DFT results

Task: estimate the PBE0-D3(BJ) on r2SCAN+rVV10 geometries result for one Ar atom in Si2N2O (amorphous) (at the minimum-energy site of one simulation cell, centre 2.53 Å from the closest atom of the guest-free glass, closest contact Ar···O = 2.70 Å) (remark: not checked against measurements; a learned potential made the glass).
Answer: solution energy (from the free gas, negative if bound) 0.54 eV

Task: estimate the HSE06 on r2SCAN geometries result for an O atom (bonded to 3 In and 1 Ga; 2.62 Å from the defect) at interstitial H (charge +1; as a hydroxyl; nearest metals Zn at 2.2 Å, Ga at 2.4 Å, Zn at 2.4 Å, In at 2.6 Å and In at 2.8 Å) in amorphous phase of In-Ga-Zn-O with 2:1:1 cation stoichiometry (remark: such values missed their lab check; a learned potential made the glass).
Answer: quadrupole coupling C_Q of ¹⁷O -2.15 MHz

Task: estimate the GGA-PBEsol result for a 5-atom Cu cluster on bare tetragonal W2N(001), of the β-Mo2N type (unreacted with the surface) (remark: the same calculation in r2SCAN+rVV10 missed its lab check; a much lower form may have been missed; the surface is metastable, as it has a lower form).
Answer: energy of the heaped or upright form less the flat-lying form 2.89 eV

Task: estimate the r2SCAN-D4/SMD//B3LYP-D4 with 12 explicit outer waters result for the aqueous equilibrium [ReO3(OH)(H2O)] + H2O2 ⇌ [ReO2(O2)(OH)(H2O)] + H2O (ligand, in any protonation state: peroxide) (remark: not checked against measurements, and ωB97M-V/SMD's mean absolute error on binding constants is 1.8 log units; a species may have a lower form; a species often fell apart among outer waters).
Answer: log10 of the equilibrium constant at 25 °C -0.6

Q: What does rev-vdW-DF2 give for the reaction 3 [AlCl3]2(g) + 1/2 [ScI3]2(g) + 6 H2(g) → Al3Sc(s) + 3 AlCl2I(g) + 12 HCl(g) (remark: this method missed its lab check, putting depositions too far uphill)?
A: The electronic reaction energy is 16.15 eV, the reaction free energy with each gas at 1 bar (200 °C) is 11.93 eV, the reaction free energy with each gas at 1 bar (300 °C) is 11.08 eV and the reaction free energy with each gas at 1 bar (400 °C) is 10.25 eV.

Q: What does r2SCAN-D4/SMD//B3LYP-D4 give for Al–O bond cleavage by HBr in the aluminum silicate cluster model Al(OH)2(H2O)-OSi(OH)3 in aqueous solution (3 extra explicit H2O, [preassociated etchant] = 1 M, via initial coordination of the entering group to the metal) (remark: this method missed its lab check; the metal has fewer neighbors than in many solids, so may react far more easily than its film; the metal may hold too few waters; ωB97M-V's barriers on metals are below measured ones; forms with a further bridge, which can be much lower, were left out)?
A: The Gibbs energy barrier at 25 °C (largest rise from the reactants or any minimum reached first) is 59.9 kJ/mol and the log10 of the Eyring rate per bond in s⁻¹ (25 °C, 1 mol/L of preassociated etchant) is 2.3.

Task: estimate the DD-PBE0 on HSE06 geometries result for yttrium incorporated on the silicon sublattice in beta-N4Si3 (charge -2, spin 1/2, about Cs symmetry, nucleus: Si with 4 N at 1.72 to 1.73 Å, 7.39 Å from the atom with the most spin) (remark: this charge is never the stable one).
Answer: net spin on the atom (in its Voronoi cell) 0.003 electrons

Task: estimate the optB88-vdW//rev-vdW-DF2 result for tetragonal Nb5Si3 in I4/mcm, no. 140 (remark: not checked against measurements).
Answer: harmonic free energy of formation at 200 °C -0.562 eV/atom, harmonic free energy of formation at 300 °C -0.556 eV/atom and harmonic free energy of formation at 400 °C -0.550 eV/atom

Task: estimate the r2SCAN+rVV10 result for Gd-doped wurtzite AlN with Gd on 8.33% of cation sites ((0001) film, +1% biaxial strain, one Al44Gd4N48 SQS) (remark: this method missed its lab check).
Answer: electromechanical coupling kt² 10.1 %

Q: What does HSE06 at r2SCAN's lattice give for substitutional gold next to a hydrogen interstitial in Si-I (charge -1, C1 but nearly Cs symmetry, local vibrational mode: the only one, mainly a stretch of Au-H)?
A: The harmonic wavenumber (64-site cell, one k-point) is 1938 cm-1.

Q: What does B3LYP-D4/C-PCM with no outer waters give for aqueous [AlBr(H2O)5]²⁺ (octahedral, singlet)?
A: The highest harmonic wavenumber is 3808 cm-1.

Task: estimate the r2SCAN with semicore states result for an O atom (bonded to 2 In and 1 Zn at 2.00 to 2.18 Å) in amorphous phase of In-Ga-Zn-O with 3:1:2 cation stoichiometry (melt-quench model no. 5, without defects) (remark: such values missed their lab check; a learned potential made the glass).
Answer: quadrupole coupling C_Q of ¹⁷O 4.48 MHz

Task: estimate the ωB97X-D3(BJ) result for gaseous InMe(NEtMe)⁻ (singlet, anion of: (ethylmethylamido)(methyl)indium).
Answer: In-C distance (center to ligand) 2.288 Å, In-N distance 2.162 Å and C-In-N angle 95 degrees

Q: What does CCSD(T)//ωB97X-D3(BJ) give for dissociative electron attachment to gas-phase SiHBr3 yielding SiBr3⁻ + H (remark: not checked against measurements)?
A: The thermochemical threshold energy at 0 K is 0.64 eV.

Q: What does optB88-vdW//rev-vdW-DF2 give for cyclo[C(CH3)(SiCl)CHCHCHCH] adsorbed on Sc/Si-terminated ScSi(010) (axes c < a < b) (remark: the same calculation in rev-vdW-DF2 missed its lab check; some starts fell apart, so it may be short-lived)?
A: The formation energy (against CH4(g), SiH4(g), HCl(g) and H2(g)) is 5.11 eV.

Q: What does HSE give for a vacant boron site in c-BN (charge 0, spin 3/2, about Td symmetry, nucleus: B with 4 N at 1.52 to 1.58 Å, 1.52 Å from the atom with the most spin, mean of 12 alike)?
A: The net spin on the atom (in its Voronoi cell) is -0.005 electrons, the net s spin on the atom (in its PAW sphere) is -0.004 electrons and the net p spin on the atom (in its PAW sphere) is -0.010 electrons.